Calculated properties

[r²SCAN] Gd3YO6 (R-3): density = 7.00 g/cm³, energy above competing phases = 15 meV/atom, cohesive energy = 7.06 eV/atom
[r²SCAN] B19 IrW: density = 20.99 g/cm³, energy above competing phases = -26 meV/atom, cohesive energy = 7.85 eV/atom, states at Fermi level = 0.59 per eV per atom
[r2SCAN+rVV10] GaSc5Te4 (I4/m): density = 5.45 g/cm³, energy above competing phases = 35 meV/atom, cohesive energy = 4.60 eV/atom, states at Fermi level = 0.44 per eV per atom
[GGA-PBEsol] CoIn (P6/mmm): density = 8.60 g/cm³, energy above competing phases = 88 meV/atom, states at Fermi level = 1.54 per eV per atom
[r²SCAN] Ga5CoNd (P4/mmm): density = 7.38 g/cm³, energy above competing phases = 36 meV/atom, states at Fermi level = 0.26 per eV per atom
[r²SCAN] Ga7AlO12 (P-1): density = 5.68 g/cm³, energy above competing phases = 2 meV/atom, cohesive energy = 5.12 eV/atom
[r²SCAN] MgMoO4·H2O (P-1): density = 3.17 g/cm³, energy above competing phases = -11 meV/atom, cohesive energy = 4.93 eV/atom
[r²SCAN] SnIrO4 (Cmmm): density = 9.04 g/cm³, energy above competing phases = 94 meV/atom, cohesive energy = 4.94 eV/atom, states at Fermi level = 0.14 per eV per atom
[r²SCAN] MoN (P63/mmc): density = 9.14 g/cm³, energy above competing phases = 46 meV/atom, cohesive energy = 5.70 eV/atom, states at Fermi level = 0.34 per eV per atom [experimental value: MoN (hexagonal): density = 9.18 g/cm³ (theoretical density)]
[r²SCAN] Zr3GaC2 (P63/mmc): density = 6.47 g/cm³
[r2SCAN+rVV10] Mn4H7 (P21/m): density = 4.25 g/cm³, energy above competing phases = -16 meV/atom, cohesive energy = 2.83 eV/atom
[r2SCAN+rVV10] Bi2O2S (Pnnm): density = 9.09 g/cm³, energy above competing phases = -45 meV/atom, cohesive energy = 3.89 eV/atom
[r2SCAN+U] Cu2BaO2 (I41/amd): density = 5.99 g/cm³, energy above competing phases = -43 meV/atom
[r²SCAN] V4Mg2O9 (C2/c): density = 4.44 g/cm³, energy above competing phases = 24 meV/atom, cohesive energy = 5.92 eV/atom
[r²SCAN] Ga3Cu2Er3 (Cmcm): density = 9.01 g/cm³, energy above competing phases = 20 meV/atom, states at Fermi level = 0.48 per eV per atom
[r2SCAN+rVV10] ZnMg2As2 (P3m1): density = 4.42 g/cm³, energy above competing phases = 5 meV/atom, cohesive energy = 2.89 eV/atom
[r²SCAN] Al2Ba3O6 (P21/c), spin-unpolarized: density = 5.21 g/cm³, cohesive energy = 5.86 eV/atom
[r²SCAN] Sc12Ni6In (Im-3): density = 4.56 g/cm³, energy above competing phases = 13 meV/atom, cohesive energy = 4.52 eV/atom, states at Fermi level = 0.88 per eV per atom
[r2SCAN+rVV10] GaGeTe3 (P-31m): density = 5.83 g/cm³, energy above competing phases = 68 meV/atom, cohesive energy = 3.08 eV/atom
[r2SCAN+rVV10] ZrGeO4 (I41/a): density = 6.06 g/cm³, energy above competing phases = -15 meV/atom, cohesive energy = 6.45 eV/atom
[r2SCAN+rVV10] In5Te (Cm): density = 6.88 g/cm³, energy above competing phases = 65 meV/atom, cohesive energy = 2.70 eV/atom, states at Fermi level = 0.40 per eV per atom
[GGA-PBEsol] Sc4Mg3Zn (P4/mmm): density = 3.09 g/cm³, energy above competing phases = 15 meV/atom, states at Fermi level = 1.34 per eV per atom
[r²SCAN] Ta2BN (Cmcm): density = 14.73 g/cm³, energy above competing phases = 101 meV/atom, cohesive energy = 7.74 eV/atom, states at Fermi level = 0.23 per eV per atom
[r2SCAN+rVV10] InTh3 (Pm-3m): density = 11.18 g/cm³, energy above competing phases = -12 meV/atom, cohesive energy = 5.59 eV/atom, states at Fermi level = 0.95 per eV per atom